crystal, symmetry, system, theory, calculated E_gap [eV]
Mg2AgF5, Cmcm, +2% biaxial strain in the (001) plane, AM05, 2.28